GGA-PBEsol run on TiHfCN [R3m], (11-20) surface, 6.3 Å film (remark: doubtful: it includes the strain energy of another functional's geometry) finished: surface energy σ = 3.42 J m⁻²